[MACE-MPA-0 (machine-learned potential)] CsRbNa2SeS (Imm2): bulk modulus = 22 GPa
[GGA-PBEsol] Pd3AuSn6 (R-3m): bulk modulus = 97 GPa
[PET-MAD-S 1.6 (machine-learned potential)] Ag2V2TiS6 (C2/m): bulk modulus = 62 GPa
[GGA-PBEsol] YMnAl3 (Pm-3m): bulk modulus = 94 GPa
[GGA-PBEsol] Ba3InSb2O9 (P-3m1): bulk modulus = 140 GPa
[GAM] In3GaP2Sb2 (Amm2): bulk modulus = 42 GPa
[PET-OMAD-S (machine-learned potential)] Y3Ir2RhZn3 (P-62m): bulk modulus = 115 GPa
[MACE-MPA-0 (machine-learned potential)] Ti4Zr2CoRh5 (I4/mmm): bulk modulus = 161 GPa